Computed values

formula & symmetry & method & mixing enthalpy with respect to Cm Ba2CN2BrI and Cm Ba2CN2BrCl [meV per atom] \\
\hline
ordered Ba2CN2BrI0.5Cl0.5 & P1 & HSE06 & 5.668 \\